With r²SCAN+D3(BJ), we obtain for HfZrW4 (space group F-43m) a formation enthalpy of -0.14 eV/atom.

With r²SCAN, we obtain for a neutral Au-on-Bi antisite in Pd3AuBi2Sb6 (space group R-3) (48-atom cell) a N(E) within ~0.4 eV of EF of 0.391 states/eV per atom.

With LDA, we obtain for a hafnium-on-scandium substitution (next to 10 Cu and 8 Ni) in Cu5Ni5Sc2 (space group Pmmm) (substitution level 1/4) (remark: doubtful: it includes the strain energy of another functional's geometry) an energy of substitution of 0.30 eV.

Calculations on stannite-type SnHgCu2Te4 with PBE0 yield a calculated largest Eg near the Fermi energy of 1.051 eV and a calculated gap between the highest occupied and lowest unoccupied levels of 1.051 eV.

Calculations on In7Ir2Ca (space group I4/mmm) with r²SCAN yield a N(E) within ~0.2 eV of EF of 0.518 states/eV per atom.

Calculations on a nanosheet of SbSe (space group C2/m) (3-layer) with rev-vdW-DF2 yield a cleaving energy of 0.39 J/m2.

Calculations on Ti4CoNi (space group Cmmm) with GGA-PBEsol (remark: doubtful: it relaxed to a cell whose proportions differ from the given one's by over 8%) yield a N(E) within ~0.4 eV of EF of 0.941 states/eV per atom and a Ti2Co–Ti2Ni mixing energy (I4/mmm endmembers as reference) of 1.465 meV/atom.

Calculations on the (100) surface of Pb3S2Se (space group Immm) (film 8.4 angstroms in thickness) with HISS yield a calculated minimum direct band gap of 2.169 eV.

Calculations on a neutral cobalt-on-nickel antisite defect (site 5 of 5) in Ni5Co3 (space group Pmm2) (Co-rich limit, 32-atom supercell) with LDA (remark: doubtful: it includes the strain energy of another functional's geometry) yield a formation enthalpy of 0.00 eV.

With GGA-PBEsol, we obtain for Fe2Pd8Al (space group C2/m) a unit-cell edge length a of 13.66 Å, a cell parameter along the b axis of 3.903 Å, a c lattice constant of 6.006 Å, a crystal density of 10.64 g/cm³, a nearest-neighbor distance averaged over all atoms of 2.625 Å and a conventional unit-cell parameter β of 105.2 degrees.

With r²SCAN+D3(BJ)-ATM, we obtain for a vanadium-on-calcium substitution in monoclinic CaGe2O5 (substitution level 1/4) an energy of substitution of 3.58 eV.

Calculations on the (100) surface of Mg5Se4Te (space group I-4m2) (6.4 Å film) with MS0 yield a valence band maximum below the vacuum level of 5.61 eV.

With r²SCAN, we obtain for a platinum-on-germanium substitution in stannite-type ZnCu2GeTe4 (substitution level 1/4) a calculated gap between the highest occupied and lowest unoccupied levels of 0.000 eV.

Calculations on a neutral aluminum-on-gallium antisite defect (site 1 of 2) in Al5Ga2As7 (space group R3m) (cell size N_atoms = 42) with r²SCAN yield an average outward breathing displacement of the defect's nearest neighbours of -0.001 Å and a largest host-atom relaxation distance of 0.003 Å.

With HSE, we obtain for the (010) surface of LaRb3Cl6 (space group C2/m) (film 8.0 angstroms in thickness) a nearest-neighbor distance averaged over all atoms of 2.912 Å, an extent of the slab's atomic coordinates along the surface normal of 6.667 Å and a closest atom–atom distance of 2.705 Å.

With PET-OMat-S (machine-learned potential), we obtain for the (10-10) surface of ZrSc2N3 (space group P-3m1) (film 11.0 angstroms in thickness) a surface energy σ of 2.46 J/m2.

Calculations on Y3AgAl3Ge2 (space group P-62m) with vdW-DF-cx (remark: doubtful: it includes the strain energy of another functional's geometry) yield a formation enthalpy of -0.69 eV/atom.

Calculations on the (11-20) surface of HfTiCrN3 (space group P3m1) (film 6.1 angstroms in thickness) with GGA-PBEsol (remark: not the ground state) yield a net magnetic moment μ of 0.33 μ_B/atom.

Calculations on a zirconium-on-tantalum substitution in TaCu2TlS4 (space group Pm) (substitution level 1/4) with GGA-PBEsol (remark: doubtful: it relaxed to a cell whose proportions differ from the given one's by over 8%) yield a calculated largest Eg near the Fermi energy of 1.516 eV and a calculated gap between the highest occupied and lowest unoccupied levels of 0.000 eV.

With TASK, we obtain for GeSbTe3 (space group C2/m) a N(E) within ~0.4 eV of EF of 0.318 states/eV per atom.

Calculations on C substituting for N (site 2 of 2) in CdSiN2 (space group Pna21) (1 in 16) with r²SCAN+rVV10 yield a calculated largest Eg near the Fermi energy of 0.990 eV and a calculated gap between the highest occupied and lowest unoccupied levels of 0.537 eV.

Calculations on S substituting for O in La3BiO (space group R-3m) (1 in 9) with r²SCAN yield a N(E) within ~0.4 eV of EF of 1.036 states/eV per atom.

Calculations on the (110) surface of Sr2AgBi (space group Fm-3m) (5.6 Å film) with HSE yield an E_vac − E_CBM of 2.71 eV.

With PET-OMat-S (machine-learned potential), we obtain for the (100) surface of RhCoP (space group P4/nmm) (8.8 Å film) a surface energy σ of 1.91 J/m2.

Calculations on the (010) surface of CdCu2GeSeTe3 (space group Cm) (film 4.3 angstroms in thickness) with GGA-PBEsol yield an E_vac − E_CBM of 4.24 eV.

Calculations on the (001) surface of NiNbSi (space group Pnma) (film 10.5 angstroms in thickness) with BEEF-vdW yield a N(E) within ~0.2 eV of EF of 0.803 states/eV per atom.

Calculations on a neutral H interstitial in PdBiSe (space group P213) (24-atom cell, from the pure elements) with GGA-PBEsol yield a formation enthalpy of 0.60 eV.

With PET-OMAD-S (machine-learned potential), we obtain for BiIr2AsS2 (space group P21) a B0 of 154 GPa.

Calculations on a neutral missing titanium atom (site 4 of 5) in Al3NiTi12 (space group P4/mmm) (32-atom simulation cell, with respect to the elemental phases) with HSE (remark: doubtful: it includes the strain energy of another functional's geometry) yield a formation enthalpy of 1.52 eV.

With r²SCAN+rVV10, we obtain for the (10-10) surface of Zn3Ni2PtZr3 (space group P-62m) (film 18.0 angstroms in thickness) a work function of 3.88 eV.

Calculations on Pd substituting for Pt (site 2 of 3) in Ti4CoPt3Si4 (space group Pm) (1 in 6) with r²SCAN yield a N(E) within ~0.4 eV of EF of 0.538 states/eV per atom.

Calculations on a sodium-on-tantalum substitution (next to 4 N and 2 O) in γ-TaNO (substitution level 1/16) with GGA-PBEsol (remark: doubtful: the cell isn't fully relaxed) yield an energy of substitution of 6.66 eV.